## ZrN2 (space group I4/mcm)
DFT (r2SCAN) results
crystallographic density D_x: 6.57 g/cc
formation energy with respect to competing phases: 458 meV/atom
E_coh per atom: 6.04 eV/atom
DOS at the Fermi level: 0.13 per eV per atom